Calculated properties

formula  space group  case  method  calculated E_g [eV]
WMo3Te8  Pmm2  +1% uniaxial strain along [001]  HSE06@PBE  1.10